Computed values

formula	case	theory	remark	result
fluorinated (1̄11) facet of m-HfO₂ (θ_F = 18.3 nm⁻²)	surface F atom (bonded to Hf; 0.5 Å below the adsorbate-free surface's top heavy atom) beside intact adsorbed PH3, adsorbed at an areal density of 0.76/nm²	HSE06 ΔSCF on r2SCAN+rVV10 geometries	its lab check passed, but had no case like this; the surface is metastable, as it has a lower form; a bond of the surface opens	core-level F 1s binding energy (from the vacuum level of the adsorbate-free surface, calibrated to one measured line) 691.19 eV
regular Si–O bond in the interfacial region of SiO₂ on Si(001)	0.7 Å into the amorphous SiO2 from interface 1, total charge 0, reaction: among the atoms of Si-O + HCl, a step that breaks Cl-H and forms Si-Cl and O-H	DFT-r2SCAN	one path at one site in one model; not checked against measurements	reaction energy (final less initial state) 1.48 eV
m-HfO₂ (001) slab in vacuum (P21/c, 6 cation layers)	2×1 cell, bare, 1 Be_Hf + 1 V_O per 53 Å² cell, dopants in the second cation layer	r2SCAN on r2SCAN+rVV10 geometries	not checked against measurements	solution energy (taking up wurtzite BeO and giving off monoclinic HfO2) 1.834 eV per Be; change on doping in the vacuum-level step (face near the dopants minus far face) 0.49 eV
a Ge dangling bond (backed by two Ge and one Si) with added NH2 near the interface of SiO2 on relaxed Si0.25Ge0.75(001)	0.5 Å into the Si0.25Ge0.75 from interface 2	HISS	one site in one model; the site was built around H, so may be tight; a lower structure may be missing; not checked against measurements	passivation reaction energy (negative if exothermic) exchanging atoms with N2 molecules and H2 molecules (Fermi level at mid-gap of Si0.25Ge0.75) -1.39 eV; passivation reaction energy (negative if exothermic) from NH3, releasing 1/2 H2 (Fermi level at mid-gap of Si0.25Ge0.75) -0.16 eV